First-principles data

* amorphous Si-O-C network in which 9% of the atoms are C and none are H (model stoichiometry Si42C10O64), reaction Si-C + H2S → Si-SH + H-C of one molecule with one Si-C bond, at one 1.88 Å bond picked as typical, with the attacked Si bonded to 2 O and 2 C, and the leaving C to 4 Si at angles of 87°, 109° and 139° to the bond, at the transition state: r2SCAN+rVV10 (remark: the glass is a bond-switching model) partial-Hessian imaginary frequency (remaining host atoms fixed) 525 cm-1, leaving-group distance d(Si–C_lg) at the attacked Si 2.23 Å, r(Si_attacked–S_molecule) 2.51 Å, distance between the S of the molecule and the transferred H 1.74 Å, distance between the leaving C and the transferred H 1.27 Å
* wurtzite InN (space group P63mc), Y on In's site, neutral, 1e20 defects/cm³, averaged over directions: HSE06 (partly with r2SCAN force constants) + T-matrix and Boltzmann transport (remark: the same calculation in r2SCAN missed its lab check) reduction in lattice thermal conductivity at room temperature 27 %, added lattice thermal resistivity Δ(1/κ_L) at room temperature 2.8 m K/kW
* amorphous oxide with a metal composition of In:Ga:Zn = 2:1:3, O atom (bonded to 1 In and 2 Ga; 3.38 Å from the defect) at an O vacancy holding one H (charge +1; as H on metal; the missing O was bonded to 3 In and 1 Zn; nearest metals In at 2.0 Å, In at 2.1 Å, Zn at 2.5 Å, In at 2.6 Å and Zn at 3.2 Å): LAK on r2SCAN geometries (remark: such values missed their lab check; a learned potential made the glass) ¹⁷O quadrupolar coupling constant C_Q 4.45 MHz
* monoclinic ZrO2 of space group P21/c doped with La (3.12% of cation sites) and Sc (3.12% of cation sites), compensated by vacancies on 1.56% of O sites, 0 GPa, Zr30LaScO63 quasirandom supercell, single configuration: r2SCAN one third of the trace of the static dielectric tensor at fixed strain 20.5, smallest principal static relative permittivity, strain-clamped 17.3, intermediate principal low-frequency dielectric constant at constant strain, ionic plus electronic 21.6, largest principal static dielectric constant at fixed strain 22.7
* Mo(110) with no preadsorbed species, band of the C-H stretch of CH bonded to two C and two Mo (the lower in wavenumber of 2 such; one mode per cell) at the reacting site after the step C5H5* → C5H4* + H* (earlier: Cp is adsorbed alone), simulation cell of 1.1 nm²: PBEsol (remark: such values missed their lab check in r2SCAN+rVV10; the product may have lower forms) harmonic wavenumber 2647 cm-1
* β-gallium oxide, Zn(Ga)–Li(Ga), charge state 0, total spin 1/2, Ga sites with CN = 4 (avg. Ga–O 1.84 Å) and CN = 4 (avg. 1.84 Å), point group ≈ C1: r2SCAN on HSE06 geometries total spin population on the Ga atoms -0.02 electrons, total spin population on the Li atoms 0.00 electrons, total spin population on the O atoms 1.02 electrons, total spin population on the Zn atoms 0.00 electrons
* gaseous Ge(OMe)3, name: trimethoxogermanium: binary-encounter-Bethe (BEB) theory on G0W0 levels//ωB97X-D3(BJ) (remark: this method missed its lab check) σ_max (total electron-impact ionization) 17.8 Å²
* tantalum nitride (TaN) (space group Fm-3m, no. 225), free-standing (111) slab, 0.64 nm thick,, 5 atomic layers, Ta-terminated on both sides, T = 300 K, transport along [1-21]: PBEsol on rescaled r2SCAN geometries (remark: not checked against measurements) ballistic conductance per unit width G/W 6.07 G₀/nm, ballistic conductance normalised to cross-sectional area 0.745 ×10¹⁵ S/m², ballistic conductance per unit area relative to bulk 0.444, fraction of bulk conductivity at the same constant scattering time 0.203
* interstitial hydrogen near the GeO2/Ge(001) heterointerface, 2.5 Å from interface 2 into the Ge, q = +1: bonded to 1 O, q = -1: bonded to 1 Ge: HSE06 (remark: one site in one model; includes a wider rearrangement of the stack; not converged with the cell's size; its depth differs with its charge; this method missed its lab check) effective Hubbard correlation energy U of the defect at charge 0 -0.37 eV
* gas-phase protolysis NbH3Cp2 + HCl → NbH2Cp2Cl + H2: ωB97X-D3(BJ) molar activation entropy from infinitely separated reactants along the singlet reaction path at 1 bar and 298 K -128.5 J/(mol K), ZPE(TS) − ΣZPE(isolated reactants) for the singlet path 3.4 kJ mol⁻¹
* WOCl4/CH3-covered tetragonal WSi2(112) (Si-terminated, 4.8 CH3/nm²), A = 1.24 nm²: rev-vdW-DF2 (remark: includes a transfer of charge that depends on the cell, and is probably overstated) tungsten–chlorine bond length in the adsorbate 2.32 Å, tungsten–oxygen bond length in the adsorbate 1.70 Å
* gaseous Sb(NCO)3, name: tris(isocyanato)antimony: ωB97M-V//ωB97X-D3(BJ) proportion of Sb 5p character in the extra electron's orbital in the optimised anion structure 79 %, proportion of N 2p character in the extra electron's orbital in the optimised anion structure 9 %, proportion of O 2p character in the extra electron's orbital in the optimised anion structure 7 %, proportion of C 2p character in the extra electron's orbital in the optimised anion structure 5 %, rms radius of the added electron's orbital at the anion equilibrium geometry 2.1 Å